crystal; system; functional; d_min(N_ads-Ir_surf) [Å]
N2H4 adsorbed on Ir(111), with a quarter layer of O in fcc hollows (2×2); coverage 0.98 per nm², intact; vdW-DF2; 2.23